First-principles data

With DFT-r2SCAN, we obtain for the Sr-Mg-Ag compound Sr$_2$Mg$_2$Ag$_{15}$ [R-3m] an absorption of a small sphere in water (400 to 700 nm) of 44 μm²/μm³ and an absorption of a small sphere in water (700 to 1350 nm) of 1.5 μm²/μm³. With DFT-r2SCAN, we obtain for the Pd-Au-In compound PdAu$_3$In [Cmcm] a mean interband ε2 from 800 to 2500 nm of 24. Calculations on the manganese boride Mn$_7$B$_3$ [P6$_3$mc] with DFT-r2SCAN yield a magnetisation of 0.81 T and a spin polarisation at Fermi level of -17 %. With r2SCAN+rVV10, we obtain for the sodium thallium gallium bromide Na$_2$TlGaBr$_4$ [P2/m] a volume of 29.4 Å³ per atom.